{"compound": "2H-aluminum nitride", "system": "vanadium incorporated on the aluminum sublattice, charge -1, spin 3/2, about C1 symmetry, nucleus: Al with 4 N at 1.83 to 1.91 Å, 3.12 Å from the atom with the most spin", "method": "DFT-HSE06", "remark": "the isotropic part lacks core polarization", "isotropic hyperfine parameter a for ²⁷Al [MHz]": 7.92, "²⁷Al anisotropic hyperfine constant b (A∥ = a + 2b) [MHz]": 0.54}
{"compound": "one silver atom incorporated on the nickel sublattice of NiAl at 1.4 Å below the aluminum-terminated (100) face", "method": "rev-vdW-DF2", "remark": "metastable, as a structure with a displaced host atom lies lower", "z(Ag) − z(top atoms of clean surface) [angstrom]": -0.80, "Δr(Ag) relative to the lattice site [angstrom]": 0.56, "nearest-neighbor Ag–Al distance [angstrom]": 2.57, "nearest-neighbor Ag–Ni distance [angstrom]": 2.89, "q_Bader(Ag) [e]": -1.33, "largest host-lattice atomic displacement u_max [angstrom]": 0.39}
{"compound": "clean CoSi2(111) with the surface stacking sequence Si/Co/Si", "system": "surface Co atom (bonded to 7 Si, and to W of the adsorbate; 0.7 Å below the adsorbate-free surface's top heavy atom) beside intact adsorbed WOCl4, surface concentration Γ = 0.91 nm⁻²", "method": "r2SCAN on r2SCAN+rVV10 geometries", "remark": "partly dissociated, with a bond stretched by over 18%; at best metastable, as a reacted form is lower", "Bader atomic charge q(Co) in the electronic ground state [e]": -1.21, "final-state Bader charge of Co, including the core-hole charge [e]": -0.90}
{"compound": "cubic zinc selenide", "system": "barium incorporated on the zinc sublattice", "method": "DD-RSH-CAM", "q_max (stable charge states) [e]": 2, "lowest stable charge state [e]": 0.00}
{"compound": "Sn:HfO2 in the antipolar Pbca phase, 6.25 cation% Sn", "system": "epitaxially strained to the (111) plane of the polar phase at -2% biaxial strain, in its own lowest-energy orientation, single Hf30Sn2O64 SQS", "method": "r2SCAN+rVV10", "cell volume per cation [Å3]": 32.19, "(σxx + σyy)/2 with z along the plane normal, tensile positive [GPa]": -8.1}
{"compound": "adsorbate-free Cu (111) facet", "system": "W atom (in Cl4W; bonded to 4 Cl, and to 4 Cu of the surface) of the adsorbed product of the step WCl5 → WCl4* + Cl*, surface concentration Γ = 1.14 nm⁻²", "method": "PBEsol ΔSCF on r2SCAN+rVV10 geometries", "remark": "its lab check passed, but had no case like this; may be in another magnetic state; its calibration, in a metal, may not carry over; the product may have lower forms; less sure for a transition metal in a compound", "W 4f7/2 core-level binding energy (CLBE, Fermi-level reference, aligned to one measured peak) [eV]": 31.72}
{"compound": "B4 zinc oxide", "system": "sodium–vacancy complex (Na_Zn–V_O), M_tot = 0 μ_B at q = +1, M_tot = 1 μ_B at q = 0", "method": "DFT-HSE06", "remark": "one charge is never the lowest (negative U); such barriers missed their lab check, and real ones can be far lower", "classical barrier to hole trapping by the defect in charge state 0, from configuration-coordinate curves [eV]": 0.29}
{"compound": "HfS2, P-3m1 phase, with 2.08% of Hf replaced by Ta (3.1 × 10^20 cm^-3)", "system": "non-SOC calculation, bulk layered phase, ordered array of charge-neutral dopants, undoped lattice constants from r2SCAN+rVV10", "method": "r2SCAN on r2SCAN+rVV10 geometries", "remark": "not checked against measurements; its carriers are neither clearly free nor bound", "shift of the valence band maximum on doping, referenced to the host atomic cores [eV]": -0.008, "valence-band-edge spectral weight after doping [%]": 100, "fraction of the valence band edge state on tantalum [%]": 0.0, "spin splitting at the top of the valence band (E_minority − E_majority) [eV]": 0.002}
{"compound": "orthorhombic (Pca2_1) ZrO2(001) ferroelectric capacitor with Ti-terminated TiN(111) electrodes at zero bias", "system": "8 cation planes thick, rock-salt TiN strained to fit the film, abrupt single-domain model, polarization counted from cubic fluorite, with 1/2 H added for each outermost cation at its top interface", "method": "PBEsol on r2SCAN+rVV10 geometries", "remark": "not checked against measurements; a band edge is near the Fermi level in r2SCAN+rVV10, so carriers may spill into the film; electrons in the film probably pin an interface's barrier", "polarisation-induced change in mean electron barrier Δφn (both interfaces, up state minus down state) [eV]": 0.21}
{"compound": "amorphous mixed oxide of indium, gallium and zinc in the atomic proportions 1:4:1", "system": "Ga atom (bonded to 4 O at 1.81 to 1.87 Å) (the higher in coupling of 2 such), non-defective cell, melt-quench realization 5", "method": "r2SCAN with semicore states", "remark": "such values missed their lab check; a learned potential made the glass", "⁷¹Ga quadrupolar coupling constant C_Q [MHz]": 12.4}
{"compound": "an N vacancy near the interface of Al2O3 on Al0.25Ga0.75N(0001)", "system": "6.1 Å into the Al0.25Ga0.75N from interface 2, the N face, (000-1), of Al0.25Ga0.75N against Al2O3, at a site bonded to 4 Ga", "method": "DFT-HSE06", "remark": "one site in one model; this method missed its lab check", "A_iso(69Ga) of the atom with the highest spin population, q = 0 [MHz]": 888.6}
{"compound": "ferroelectric orthorhombic (Pca2_1) Hf0.5Zr0.5O2(111) sandwiched between short-circuited Ir(111) electrodes", "system": "6 cation planes thick, ordered alloy, fcc Ir strained to fit the film, abrupt single-domain model, polarization counted from cubic fluorite, with 1/2 H added for each outermost cation at its top interface", "method": "TASK on r2SCAN+rVV10 geometries", "remark": "not checked against measurements; such voltages were far off in lab checks, mostly with the wrong sign", "(φn^top − φn^bottom)/e at zero displacement field [V]": -0.07}
{"compound": "a-In-Ga-O (cation ratio In:Ga = 1:2)", "system": "O atom (neighbours Ga at 1.85 Å (which has 4 O), Ga at 1.89 Å (4 O), Ga at 1.96 Å (5 O)), pristine, quenched model 2, 1 eV broadening, energies calibrated against the measured ZnO peak", "method": "r2SCAN with a full core hole", "remark": "not checked against measurements; a learned potential made the glass", "peak absorption cross section at the oxygen K edge (1st peak out of 4) [Mb]": 0.97, "O K-edge XAS peak cross-section (peak 2 of 4) [Mb]": 0.88, "oxygen K-edge X-ray absorption cross section at peak 3 of 4 [Mb]": 0.87, "O K-edge XAS peak cross-section (peak 4 of 4) [Mb]": 0.75}
{"compound": "reaction CO* → C* + O* on Al-terminated D023-ZrAl3(110)", "method": "RPBE//rev-vdW-DF2", "remark": "not checked against measurements", "energy of reaction with all species adsorbed separately [eV]": -1.10}
{"compound": "amorphous mixed oxide of indium, gallium and zinc in the atomic proportions 1:3:2", "system": "O atom (bonded to 2 Ga and 1 Zn; 3.69 Å from the defect) at an O vacancy (charge +2; the missing O was bonded to 1 In, 2 Ga and 1 Zn; nearest metals In at 2.0 Å, Ga at 2.3 Å, Zn at 2.4 Å, Ga at 2.4 Å and In at 2.7 Å)", "method": "HSE06 on r2SCAN geometries", "remark": "such values missed their lab check; a learned potential made the glass; includes a lasting rearrangement of the glass", "oxygen-17 quadrupolar coupling C_Q [MHz]": -4.87}
{"compound": "bare MgO(100)", "system": "reaction MgCl2(CH3CN)* + CH3CN(g) → MgCl2(CH3CN)2* at a top Mg atom (originally bonded to 5 O), 1.41 nm² cell", "method": "HSE06-D3(BJ)//r2SCAN+rVV10", "remark": "not checked against measurements; a state may be metastable", "ΔE of ligand uptake [eV]": -0.73}
{"compound": "monoclinic ZrO2(-111) hydroxylated to 4.5 bridged OH groups/nm²", "system": "N atom (bonded to 2 C and Hf; one of 2 alike) of intact adsorbed Hf(NMe2)4, surface concentration Γ = 0.75 nm⁻²", "method": "PBEsol ΔSCF on r2SCAN+rVV10 geometries", "remark": "its lab check passed, but had no case like this; a bond of the surface opens", "N 1s BE (vs. E_vac of the adsorbate-free surface, one-point calibration to experiment) [eV]": 402.39}
{"compound": "initially bare Rh(100), after adsorbing 10.5 F per nm²", "system": "reaction F(g) → F(surface), 1.15 nm² cell", "method": "r2SCAN+rVV10", "remark": "this method missed its lab check; its electronic state is in doubt", "average reaction energy from zero to this coverage [eV]": -3.80}
{"compound": "vapor-phase ligand metathesis of RuOF4 with Al(CH3)2Cl giving RuOClF3 and Al(CH3)2F", "method": "ωB97M-V//ωB97X-D3(BJ)", "Eckart transmission coefficient for the highest-energy transition state at 100 °C": 1, "Eckart transmission coefficient for the highest-energy transition state at 200 °C": 1, "Eckart transmission coefficient for the highest-energy transition state at 300 °C": 1, "Eckart transmission coefficient for the highest-energy transition state at 400 °C": 1}
{"compound": "Cd-doped 3C-SiC (F-43m, 7.6×10²⁰ cm⁻³, 1.56% of Si sites substituted)", "system": "neutral impurities periodically arranged on sites of -43m symmetry, cell dimensions from r2SCAN for the undoped crystal", "method": "DFT-r2SCAN", "remark": "not checked against measurements", "average distance from Cd to its nearest neighbors [angstrom]": 2.155, "Cd offset from the regular lattice position [angstrom]": 0.00, "total moment μ_tot per dopant [Bohr magnetons]": 2, "mean nearest-neighbour distance at the substitution site in the pristine host [angstrom]": 1.887}
{"compound": "an O vacancy with added N near the interface of amorphous Al2O3 on amorphous InGaZnO4", "system": "1.6 Å into the amorphous InGaZnO4 from interface 2", "method": "DFT-HSE06", "remark": "one site in one model", "minimum bond length at the N atom (N–O bond), charge state +4 [angstrom]": 1.279, "IAO partial charge on N (charge state +4) [e]": -0.07}
{"compound": "amorphous Zr2Al2O7", "system": "reaction Al-O + HCl → Al-Cl + H-O of one molecule with one Al-O bond, at one 1.85 Å bond picked for a low transition state, with the attacked Al bonded to 5 O, and the leaving O to 1 Al and 3 Zr at angles of 91°, 101° and 110° to the bond", "method": "r2SCAN+rVV10", "remark": "this method missed its lab check on reaction energies; a learned potential made the glass; other bonds change too; the search is unsure in glasses with a metal; the molecule falls apart with no barrier; the attacked bond doesn't fully break", "ΔrE relative to the infinitely separated molecule and glass, negative if exoergic [eV]": 0.34}
{"compound": "In-substituted α-Ga2O3 (R-3c) ([In] = 2.6×10²¹ cm⁻³, 6.25% of Ga sites)", "system": "neutral dopants in a periodic supercell, undoped r2SCAN lattice parameters, without SOC", "method": "TASK on r2SCAN geometries", "remark": "not checked against measurements", "conduction band velocity normalized to the undoped band's at the level one electron per dopant would reach (corrected for the dopant array's band folding)": 1, "spectral weight of the unfolded conduction band at the hypothetical EF for n = N_dopant [%]": 98, "proportion of conduction-band wavefunction weight on In sites at EF assuming one electron per dopant [%]": 5.0, "projection of the pristine host conduction band onto the atom the dopant replaces, at the Fermi energy assuming one electron per dopant [%]": 3.3}
{"compound": "HfZrO4 (HZO)", "space_group": "No. 7", "system": "chromium incorporated on the hafnium sublattice, polar orthorhombic phase, Hf and Zr in alternate (001) planes, charge -1, spin 3/2, about C1 symmetry, nucleus: O with 1 Cr at 2.00 Å, 1 Hf at 2.03 Å and 1 Zr at 2.15 Å, 2.0 Å from the atom with the most spin", "method": "PBEsol on HSE06 geometries", "remark": "the sign means little, as η is near 1", "oxygen-17 quadrupole coupling constant (QCC) [MHz]": 2.21}